{"formula": "dissociation of SiF2* into SiF* and F* on Si-terminated hexagonal MoSi2(10-11)", "xc": "RPBE//rev-vdW-DF2", "remark": "not checked against measurements", "surface reaction energy ΔE, each adsorbate in its own cell [eV]": 0.07}
{"formula": "surface reaction CH3C(CH2)NH2(ads) → CH2C(CH2)NH2(ads) + H(ads) on the Mo/N-terminated (001) plane of β-Mo2N", "xc": "RPBE//rev-vdW-DF2", "remark": "not checked against measurements; the program warned about an electronic state", "surface reaction energy ΔE, each adsorbate in its own cell [eV]": -0.18}
{"formula": "amorphous Si2N2O with 1.7 NH2, 3.4 OH and 3.4 NH per nm²", "case": "reaction N-H* + SiMe3(NMe2) → N-SiMe3* + HNMe2 (SiMe3(NMe2) = (dimethylamino)trimethylsilane), 1.18 nm² cell", "xc": "optB88-vdW//r2SCAN+rVV10", "remark": "not checked against measurements; its edge-sharing tetrahedra may be unusually reactive; one patch of a glass that a learned potential made; the slab has a lower form", "ΔE, separated reactants → adsorbed products [eV]": -0.94, "ΔEr for non-interacting reactants going to non-interacting products [eV]": -0.51, "reaction energy for desorption of the gaseous product [eV]": 0.42}
{"formula": "bond-breaking step that turns adsorbed AlFI3 into adsorbed AlI3 plus fluorine adatom on Al/Ir-terminated IrAl(110)", "xc": "r2SCAN+rVV10//rev-vdW-DF2", "remark": "this method puts whole depositions too far uphill; a bond is so stretched that an adsorbate may be little more than its pieces", "surface reaction energy ΔE, each adsorbate in its own cell [eV]": 1.17}
{"formula": "amorphous InGaZnO4 with 6.9 OH per nm²", "case": "reaction O-H* + Ru(EtCp)2 → O-Ru(EtCp)* + EtCpH (Ru(EtCp)2 = bis(ethylcyclopentadienyl)ruthenium), 1.16 nm² cell", "xc": "r2SCAN+rVV10", "remark": "not checked against measurements; one patch of a glass that a learned potential made; the slab has a lower form", "ΔE, separated reactants → adsorbed products [eV]": -0.09, "ΔEr for non-interacting reactants going to non-interacting products [eV]": 1.68, "overall reaction energy, separated reactants to separated products (annealed surface) [eV]": 1.50, "reaction energy for desorption of the gaseous product [eV]": 1.77}
{"formula": "amorphous Si3N4 with 4.3 NH2 and 4.3 NH per nm²", "case": "reaction [C4H10N]H* + RuO4 → [C4H10N]ORuO2(OH)* at a full inhibitor layer of butylamine (bound by BuNH2 → C4H11N*; 1.7 per nm²), less one molecule per cell,, 1.16 nm² cell", "xc": "optB88-vdW//r2SCAN+rVV10", "remark": "not checked against measurements; its edge-sharing tetrahedra may be unusually reactive; one patch of a glass that a learned potential made; the slab has a lower form", "ΔE, separated reactants → adsorbed products [eV]": -1.93}
{"formula": "reaction MoCp(CO)2(NO)* + O* → Mo(cyclo[CCHCHCHCH])(CO)2(NO)* + OH* on Mo(111)", "xc": "optB88-vdW//rev-vdW-DF2", "remark": "this method puts whole depositions too far uphill", "surface reaction energy ΔE, each adsorbate in its own cell [eV]": 0.96}
{"formula": "H-elimination step cyclo[C(CCH)CHCH(O)CHCH]* → cyclo[C(CC)CHCH(O)CHCH]* + H* on an Ru(10-11) slab", "xc": "rev-vdW-DF2", "remark": "not checked against measurements", "surface reaction energy ΔE, each adsorbate in its own cell [eV]": -0.10}